Computed values

Within HSE06 hybrid DFT, Cu_Si in Si (elemental silicon) (charge 0, spin 1/2, about Cs symmetry, nucleus: Si with 3 Si at 2.34 to 2.37 Å and 1 Cu at 2.37 Å, with the most spin, mean of 2 alike) (remark: not the lowest state that a search found; not HSE06's ground state; may be spin-contaminated; sensitive to the k-mesh) is found to have a site spin magnetisation (Voronoi-cell integration) of 0.211 electrons, a s-projected spin magnetization within the atom's PAW sphere of 0.014 electrons, a p-projected spin magnetization within the atom's PAW sphere of 0.084 electrons and a N_d↑ − N_d↓ in the atom's PAW sphere of 0.001 electrons.

the reaction MoCpN(CO)2* → MoCp(CO)2* + N* on Mo(110) was studied in harmonic transition-state theory on optB88-vdW//rev-vdW-DF2 (remark: the same calculation in rev-vdW-DF2 missed its lab check on barriers; the saddle has no imaginary mode on a rigid slab), where its log10(k_f/s⁻¹) at 200 °C equals 4.1, its log10(k_f/s⁻¹) at 300 °C equals 5.7, its log10(k_f/s⁻¹) at 400 °C equals 6.9 and its log10 of the reverse rate constant in s⁻¹ at 300 °C, per site at unit coverages equals 6.9.

the perovskite modification of LaAlO3 ((111) film, +2% epitaxial strain, R-3c structure) was studied in r2SCAN+rVV10 (remark: not checked against measurements), where its effective co-ordination number of aluminum equals 6, its maximum displacement d_max of Al from its ideal site equals 0.00 Å and its maximum displacement d_max of O from its ideal site equals 0.20 Å.

The reaction O-H* + VO(OiPr)3 → O-VO(OiPr)2* + iPrOH (first ligand exchange) on α-cristobalite SiO2(101) with 4.9 single silanols per nm² (1.63 nm² cell) was studied in rev-vdW-DF2//r2SCAN+rVV10 (remark: r2SCAN+rVV10 missed its lab check on barriers), where its activation energy from the adsorbed state equals 0.73 eV, its transition-state energy relative to the separated reactants equals -0.52 eV, its reverse activation barrier measured from the adsorbed final state equals 0.10 eV and its effective energy barrier including the desorption step (largest climb from any state to any later state) equals 0.73 eV.

An O atom (neighbours Ga at 1.88 Å (which has 4 O), Zn at 2.02 Å (4 O), Zn at 2.04 Å (4 O), In at 2.23 Å (3 O); 4.66 Å from the defect) at an O vacancy holding one H (charge 0; as H on metal; the missing O was bonded to 3 In and 1 Ga; nearest metals Ga at 1.9 Å, In at 2.6 Å, In at 2.6 Å, In at 3.2 Å and Ga at 3.2 Å) in InGaZnO4 (amorphous, low density, 5.53 g/cm³) was studied in LAK on r2SCAN geometries (remark: not checked against measurements; a learned potential made the glass; this form is never the stable one in HSE06), where its ¹⁷O Fermi contact term equals -52.4 MHz, its oxygen-17 principal hyperfine parameter A of smallest magnitude equals -39.3 MHz, its principal ¹⁷O hyperfine coupling constant of intermediate magnitude equals -39.7 MHz and its ¹⁷O hyperfine tensor eigenvalue of greatest magnitude equals -78.0 MHz.

Within LAK on r2SCAN geometries, an In atom (neighbours O at 2.17, 2.19, 2.21, 2.29, 2.29 and 2.34 Å; nearest metal Ga at 3.18 Å; 2.3 Å from the defect) at an O vacancy holding one H (charge 0; as H on metal; the missing O was bonded to 1 In, 2 Ga and 1 Zn; nearest metals Ga at 1.8 Å, Zn at 2.1 Å, In at 2.3 Å, Ga at 2.5 Å and Ga at 3.5 Å) in non-crystalline In–Ga–Zn oxide with [In]:[Ga]:[Zn] = 1:4:1 (remark: not checked against measurements; a learned potential made the glass; it may ionize in a larger cell; the isotropic part lacks core polarization; this form is never the stable one in HSE06) is found to have an isotropic hyperfine parameter a for In-115 of 226 MHz, a principal hyperfine parameter A_ii of ¹¹⁵In (smallest in magnitude) of 224 MHz, an intermediate-magnitude principal value of the ¹¹⁵In hyperfine tensor of 224 MHz and a ¹¹⁵In hyperfine coupling tensor principal component (largest in magnitude) of 230 MHz.

Within DFT (PBEsol), Ti:ZrO2 in the antipolar Pbca phase, 6.25 cation% Ti (epitaxial constraint: polar phase (001), biaxial strain -2%, orientation of lowest energy for this phase, 1 SQS, Zr30Ti2O64) (remark: not checked against measurements) is found to have a min(a_pc, b_pc, c_pc) of 4.929 Å, an intermediate pseudo-cubic cell parameter of 5.144 Å and a longest pseudocubic lattice parameter of 5.233 Å.

Within RPBE//rev-vdW-DF2, the reaction cyclo[CH2CH2CH2CHCH2CH2CHCH]* → cod* + H* on Rh(111) (cod: 1,5-cyclooctadiene) (remark: not checked against measurements) is found to have a reaction energy relative to isolated adsorbed species, without coadsorbate interactions of -0.24 eV.

Within RPBE//r2SCAN+rVV10, the reaction C3H7Cl2Si* + H2 → C3H8Cl2Si + H* at a full inhibitor layer of trichloro(propyl)silane (bound by Si(nPr)Cl3 → SiC3H7Cl2* + Cl*; 2.0 per nm²) on bare (111) face of copper (lateral cell area: 1.48 nm²) (remark: r2SCAN+rVV10 missed its lab check on layers' densities and losses) is found to have a transition-state energy relative to the separated reactants of 0.96 eV, a largest barrier from a minimum on the path itself of 0.31 eV, a reaction energy with the products still adsorbed, referenced to the separated reactants of -0.12 eV, an overall reaction energy, separated reactants to separated products of -0.74 eV and a ΔE_des (gaseous product) of -0.62 eV.

a ligand-exchange intermediate for Rh(CH2CHCH2)3(g) + Al(CH3)2Cl(g) → Rh(CH2CHCH2)2Cl(g) + Al(CH2CHCH2)(CH3)2(g) (singlet, both breaking and forming bonds present) was studied in ωB97M-V//ωB97X-D3(BJ) (remark: not checked against measurements), where its H(298 K) − ΣH(free reactants, 298 K) equals -42.6 kJ/mol.

Within transition-state theory on ωB97M-V//r2SCAN+rVV10, the reaction O-H* + MoO2Cl2 → O-MoO2Cl* + HCl at a full inhibitor layer of chlorotrimethylsilane (bound by SiMe3Cl + H* → SiC3H9* + HCl; 2.7 per nm²) on amorphous Al2O3 with 7.2 OH per nm² (1.11 nm² cell, gas at 10 Pa) (remark: not checked against measurements; one patch of a glass that a learned potential made; the slab has a lower form; with estimated vibrations) is found to have an Arrhenius activation energy of the surface reaction starting from the adsorbed state at 400 °C of 0.82 eV, a base-10 logarithm of the unimolecular rate constant from the adsorbed state in s⁻¹ at 400 °C of 7.1, a log10 of the back-reaction rate constant in s⁻¹ at 400 °C of 8.3 and a lg of the reactive collision probability at the surface at 400 °C of -6.6.

Within DFT (PBEsol), polar orthorhombic HfO2 (S.G. 29, Pca21), 1.56% O site vacancies, uncompensated (epitaxially constrained to the polar phase's -2% biaxially strained (001) plane, in its own most stable orientation, Hf32O63 cell) (remark: not checked against measurements) is found to have a min(a_pc, b_pc, c_pc) of 4.916 Å, an intermediate pseudo-cubic cell parameter of 5.122 Å and a longest pseudocubic lattice parameter of 5.241 Å.

a-InGaZnO (In:Ga:Zn = 1:2:1) with one O atom replaced by F (mean across 3 sites, defect anion's nearest neighbours 1 Ga and 1 Zn, Fermi level at E_c, referred to ½F2 and ½O2) was studied in HSE06 hybrid DFT (remark: a learned potential made the glass; not checked against measurements), where its E_form, charge state +1 equals -0.75 eV.

Within ωB97M-V//ωB97X-D3(BJ), dissociative ionization of gaseous SnF2(NH2)2 to SnF2(NH2)⁺ + NH2 + 2e⁻ by electron impact (remark: not checked against measurements; a structure keeps a stray imaginary mode) is found to have a thermochemical threshold E_th(0 K) of 11.87 eV.

Within r2SCAN meta-GGA, Sc-doped wurtzite AlN with Sc on 50% of cation sites ((0001) film, biaxial strain ε = 0%, one quasi-random cation arrangement in an Al24Sc24N48 cell) (remark: not checked against measurements) is found to have a static k value perpendicular to the c-axis at fixed strain of 10.25 and an ε_zz (static, z ∥ c) at constant strain of 17.02.

The band of the bend of GeH bonded to three Ge (2 modes per cell) at the reacting site after the step Si2H6(g) → Si2H5* + H* (at neighbouring atoms of two dimers in one row (bare Ge and bare Ge)) on clean, 2×1-reconstructed (001) face of germanium (lateral cell size 2.6 nm²) was studied in r2SCAN+rVV10 (remark: not checked against measurements; this method's intensities are noisy on Si and Ge, and weak ones by twofold or more; the product may have lower forms), where its I_IR per cell (E ⊥ surface) equals 0.1 km/mol.